DFT results

Zr3W3N4 (C2, #5), (1 0 0) facet, 11.8 Å film by r²SCAN → surface energy 2.05 J/m2
WIr2Al (P4/mmm, #123), (1 1 0) facet, 8.0 Å film by PET-MAD-S 1.6 (machine-learned potential) → surface energy 3.03 J/m2
AlGeO3 (P-31m, #162), (11-20) facet, 9.7 Å film by PET-OMat-S+D3(BJ) (machine-learned potential) → surface energy 1.58 J/m2
MnFe3 (P63/mmc, #194), (0001) facet, 9.7 Å film by PBEsol (remark: doubtful) → surface energy 3.18 J/m2
Hf3RhS6 (R-3), (11-20) surface, 6.1 Å film by MACE-MPA-0 (machine-learned potential) → surface energy 0.55 J/m2
ZrAg2 (I4/mmm, #139), (1 0 0) facet, 8.8 Å film by TM (remark: doubtful: it includes the strain energy of another functional's geometry) → surface energy 1.96 J/m2
W5Ir4Ni (P4/mmm, #123), (1 1 0) facet, 3.9 Å film by r²SCAN → surface energy 3.32 J/m2
Co2PdSi2 (P4/mbm, #127), (1 0 0) facet, 6.6 Å film by HSE06 (remark: doubtful: it includes the strain energy of another functional's geometry) → surface energy 1.43 J/m2
ScRhCuSi2 (I-4m2, #119), (1 0 0) facet, 5.7 Å film by AM05 (remark: doubtful: it includes the strain energy of another functional's geometry) → surface energy 2.07 J/m2
molybdenum dinitride (P-6m2, #187), (11-20) facet, 8.7 Å film by PET-OMat-S (machine-learned potential) → surface energy 2.50 J/m2
ordered CdS0.2Te0.8 (I-4m2, #119), (1 0 0) facet, 9.0 Å film by HSE06 → surface energy 0.24 J/m2
InGa2Sb3 (Cmc21, #36), (1 1 0) facet, 8.6 Å film by MACE-MPA-0 (machine-learned potential) → surface energy 0.37 J/m2
K2CuVS4 (Fddd, #70), (1 0 0) facet, 4.0 Å film by r2SCAN+rVV10 (remark: doubtful: it includes the strain energy of another functional's geometry) → surface energy 0.99 J/m2
CdZn2Se2Te (P3m1, #156), (11-20) facet, 6.3 Å film by rev-vdW-DF2 (remark: doubtful: it includes the strain energy of another functional's geometry) → surface energy 0.41 J/m2
Sc2V3O8 (C2/m, #12), (1 0 0) facet, 5.0 Å film by r2SCAN+rVV10 (remark: doubtful: it includes the strain energy of another functional's geometry) → surface energy 1.86 J/m2
Ta6Ni7 (R-3m, #166), (10-11) facet, 12.3 Å film by EAM (force field) → surface energy 2.35 J/m2
ordered Hg0.25Zn0.75S0.75Te0.25 (P3m1, #156), (11-20) facet, 6.0 Å film by HSE06 → surface energy 0.23 J/m2
ordered YGa1.5Al1.5 (R-3m, #166), (0001) facet, 9.3 Å film by PBEsol → surface energy 1.18 J/m2
ScPdAu4 (C2/m, #12), (0 1 0) facet, 17.3 Å film by HSE06 (remark: doubtful: it includes the strain energy of another functional's geometry) → surface energy 1.15 J/m2
Y2SiSe (R-3m, #166), (11-20) facet, 6.1 Å film by HSE06 (remark: doubtful: it includes the strain energy of another functional's geometry) → surface energy 1.42 J/m2
Au3Ag2 (I4/mmm), (110) surface, 4.0 Å film by r²SCAN → surface energy 1.06 J/m2
LaAgO (P4/nmm), (100) surface, 12.0 Å film by LDA (remark: doubtful: it includes the strain energy of another functional's geometry) → surface energy 0.64 J/m2
GaB2As2Sb (Imm2, #44), (1 0 0) facet, 7.1 Å film by PET-MAD-S 1.6 (machine-learned potential) → surface energy 0.80 J/m2
In3B2PAs4 (Imm2), (100) surface, 7.6 Å film by rev-vdW-DF2 (remark: doubtful: it includes the strain energy of another functional's geometry) → surface energy 0.43 J/m2